rev-vdW-DF2 gives the reaction Hf(N(CH3)2)2(NH3)(Cp)* → Hf(N(CH3)2)(NH3)(Cp)* + N(CH3)2* on Hf/N-terminated HfN(100) (remark: this method puts whole depositions too far uphill) a ΔEr (each adsorbed species calculated separately) of 0.12 eV.